Crystal; Symmetry; Case; Theory; Remark; Result
Cu2InBSe4; I-4; electrons as charge carriers; HSE06+SOC; -; "maximum S²σ/τ at 300 K 1.9 ×10¹⁰ W/(m K² s); maximum S²σ/τ at 600 K 7.4 ×10¹⁰ W/(m K² s); maximum S²σ/τ at 900 K 15 ×10¹⁰ W/(m K² s)"
Rb2Hg2PdCl8; C2/m; holes; r2SCAN+SOC; The holes are so heavy that they may hop rather than move in bands, which the calculation assumes; "maximum S²σ/τ at 300 K 2.5 ×10¹⁰ W/(m K² s); maximum S²σ/τ at 600 K 1.5 ×10¹⁰ W/(m K² s); maximum S²σ/τ at 900 K 1.2 ×10¹⁰ W/(m K² s)"
brownmillerite-type Sr2In2O5; -; -; r2SCAN+SOC; -; intrinsic Seebeck coefficient at 900 K -326 μV/K
PbZr3O4F6; Fm-3m; -; r²SCAN; -; "centre of the most intense infrared absorption band 374 1/cm; intensity of the strongest IR band 6485 km/mol; ΣI_IR 9650 km/mol; highest polar LO phonon frequency 644 1/cm"
Sr2ZnWO6; I4/m; electrons; HSE06+SOC; -; "maximum S²σ/τ at 300 K 18 ×10¹⁰ W/(m K² s); maximum S²σ/τ at 600 K 31 ×10¹⁰ W/(m K² s); maximum S²σ/τ at 900 K 32 ×10¹⁰ W/(m K² s)"
GaAlTe2; P-6m2; -; r2SCAN+rVV10; without LO-TO splitting; highest-frequency Γ mode without LO–TO splitting 438 1/cm
silver bismuth tin selenide Ag3Bi3SnSe8; R-3m; hole carriers; HSE06+SOC; -; "Seebeck coefficient α for a doping density of 1e+18/cm³ at 900 K 103 μV/K; Seebeck coefficient α for a doping density of 1e+19/cm³ at 900 K 270 μV/K; Seebeck coefficient α for a doping density of 1e+20/cm³ at 900 K 294 μV/K; Seebeck coefficient α for a doping density of 1e+21/cm³ at 900 K 135 μV/K"
Sr2GeP2; P21/c; -; r2SCAN and r2SCAN+rVV10; -; highest polar LO phonon frequency 407 1/cm
palladium tetrafluoride; Fdd2; -; r²SCAN; -; "high-frequency dielectric constant ε∞ 4.04; ε_ion 0.86; refr. index 2.01; Δn 0.310; normal-incidence reflectivity from ε∞ 0.113; clamped-ion polarisability 7.51 Å³ per formula unit"
LuNbO4; P2/c; at 600 K; r²SCAN; -; "lattice thermal conductivity along the a axis 3.2 W m⁻¹ K⁻¹; lattice thermal conductivity κl in the b direction 2.6 W m⁻¹ K⁻¹; c-axis lattice thermal conductivity 3.5 W m⁻¹ K⁻¹"
lanthanum dititanate; P21; -; r²SCAN; -; calculated nonpolar reference bandgap 3.29 eV
magnesium zirconate; R-3; -; r²SCAN; -; "298 K rms displacement ⟨u_c²⟩^(1/2) of magnesium atoms 0.075 angstrom; rms displacement of Mg perpendicular to c at 298 K 0.075 angstrom; 298 K rms displacement ⟨u_c²⟩^(1/2) of zirconium atoms 0.064 angstrom; rms displacement of Zr perpendicular to c at 298 K 0.061 angstrom; 298 K rms displacement ⟨u_c²⟩^(1/2) of oxygen atoms 0.077 angstrom; rms displacement of O perpendicular to c at 298 K 0.073 angstrom"
magnesium cadmium sulfide MgCd4S5; I-4; hole carriers; HSE06+SOC; -; "Seebeck coefficient α for a doping density of 1e+18/cm³ at 900 K 754 μV/K; Seebeck coefficient α for a doping density of 1e+19/cm³ at 900 K 556 μV/K; Seebeck coefficient α for a doping density of 1e+20/cm³ at 900 K 359 μV/K; Seebeck coefficient α for a doping density of 1e+21/cm³ at 900 K 171 μV/K"
intermetallic Ca2ZnBi2; Cmc21; hole carriers; HSE06+SOC; -; "Seebeck coefficient α for a doping density of 1e+18/cm³ at 600 K -21 μV/K; Seebeck coefficient α for a doping density of 1e+19/cm³ at 600 K -9 μV/K; Seebeck coefficient α for a doping density of 1e+20/cm³ at 600 K 67 μV/K"
bismuth cobalt iridium oxide BiCoIrO6; P42nm; -; r2SCAN+U; may be too low, without LO-TO splitting; max. phonon frequency 706 1/cm
calcium aluminum vanadium oxide Ca2AlVO5; Cm; -; r2SCAN+U; -; "root-mean-square displacement of calcium atoms along a at 298 K 0.086 angstrom; square root of the b-axis mean-square displacement of Ca at 298 K 0.074 angstrom; 298 K rms displacement ⟨u_c²⟩^(1/2) of calcium atoms 0.096 angstrom; root-mean-square displacement of aluminum atoms along a at 298 K 0.065 angstrom; square root of the b-axis mean-square displacement of Al at 298 K 0.059 angstrom; 298 K rms displacement ⟨u_c²⟩^(1/2) of aluminum atoms 0.067 angstrom"